DFT results

Crystal & Symmetry & Method & ΔH$_{f}$ [eV atom⁻¹] \\
\hline
monoclinic SrScZrAs$_{3}$ & #11 & r²SCAN & -1.4 \\
InGaO2 & R-3m & r²SCAN & -1.4 \\
monoclinic Y$_{2}$ZrGeTe$_{6}$ & #12 & r2SCAN+rVV10 & -1.1 \\
triclinic SrMo$_{2}$O$_{7}$ & #2 & r²SCAN & -2.4 \\